S-MgCuAl$_2$, (001) face, film 7.0 angstroms in thickness; PBEsol; work function Φ: 4.0 eV
alpha-MoCl3 [C2/m], neutral Mo interstitial, 32-atom cell, Cl-rich; PBE (remark: doubtful: it includes the strain energy of another functional's geometry); formation energy: 7.4 eV
Ti2AlN [P63/mmc], C substituting for N, 1 in 8; PBEsol; lattice parameter a: 2.974 Å; c lattice constant: 13.53 Å; ⟨d$_{NN}$⟩ (dopant site, 6-fold coordination): 2.076 Å; ΔV/V (per-atom volumes): 0.670 %
ordered Sn$_{0.5}$Si$_{0.5}$O$_2$ [No. 3], Sb$_\text{Sn}$ (site 2 of 2), 1 of 6 replaced; LDA (remark: doubtful: it includes the strain energy of another functional's geometry); ΔE$_{sub}$: 2.0 eV